Computed values

With DFT (r2SCAN), we obtain for the (001) surface of Gd2Co2Al (Immm) a surface energy γ of 1.05 J/m².
Calculations on an ordered Cs0.75K0.25(11-20) slab (P63/mmc) with r2SCAN+rVV10 yield an electron work function of 1.99 eV.